First-principles data

Crystal  Symmetry  System  Functional  Remark  Result  experiment
B20 manganese monogermanide  -  -  r2SCAN  -  unit cell dimension a 4.800 Å; ρ 7.661 g cm⁻³; average nearest-neighbor distance 2.457 Å; minimum distance from Ge to its nearest neighbors 2.457 Å; longest Ge–neighbour distance in the first coordination sphere 2.973 Å  a = 4.795 Å (B20 (FeSi type), X-ray powder diffraction)
K3InI4  I4/mmm  -  PBEsol  -  V/N 42.1 Å^3/atom  -
rhombohedral HfSn2SiO6  R3  -  SCAN  -  electron effective mass m* 0.97 m0  -
tetragonal aluminium phosphide  I4mm  -  r2SCAN  -  average DOS within approximately ±0.2 eV of the Fermi level 0.262 states/eV per atom; mean Fermi speed 6.610 10⁵ m/s  -
cubic PbSnBa2O6  Fm-3m  -  PBEsol  -  Voigt–Reuss–Hill shear modulus 79.67 GPa; Young's modulus (Voigt–Reuss–Hill average) 198.4 GPa; highest Γ-point phonon frequency of the simulation cell 706.9 cm^-1; Poisson's ratio from the Hill-averaged bulk and shear moduli 0.245; polycrystalline longitudinal sound velocity 5.503 km s⁻¹; transverse sound velocity vt of the polycrystalline aggregate 3.196 km s⁻¹  -
tetragonal InCaSr2N3  P4/mmm  -  HSE06  -  average DOS within approximately ±0.2 eV of the Fermi level 0.141 states/eV per atom  -
Y3Ir2CuAl3  P-62m  on the lattice of Y3Ni2CuAl3  PBEsol  -  average DOS within approximately ±0.2 eV of the Fermi level 0.511 states/eV per atom  -
hexagonal AuAgK6O2  P-6m2  -  HSE06  -  V/N 34.2 Å^3/atom  -
InGa5Sb4As2  P1  -  PBEsol  without LO-TO splitting  top zone-centre optical mode 249 cm^-1  -
rhombohedral SnSc2S  R-3m  -  r2SCAN  -  ΔHf -1.36 eV/atom  -
tetragonal V2Zr  I4/mmm  -  r2SCAN  -  ab-plane electron-phonon resistivity at 300 K 58.37 μΩ cm; phonon resistivity ρph parallel to c at T = 300 K 80.36 μΩ cm; electron-phonon coupling parameter 1.082; electronic mean free path at T = 300 K 1.800 nm  V2Zr (Laves phase, Fd-3m): electron–phonon coupling constant = 0.88
rhombohedral Zn6CdS7  R3m  +1.8% shear strain between [11-20] and [0001]  r2SCAN  -  min. optical phonon freq. at Γ (imag. as negative) 31.12 cm^-1  -
monoclinic TiZr2Ca3N6  C2/m  -  HSE06  -  ΔHf -1.54 eV/atom  -
tetragonal Al2InLi3Se6  I-4  -  r2SCAN  -  V/N 24.2 Å^3/atom  -
Cu2HgSnTe4  I-42m  -  HSE06  -  theoretical energy gap 0.37 eV  -
trigonal SnPb5Se6  P-3m1  -  HSE06  -  V/N 29.0 Å^3/atom  -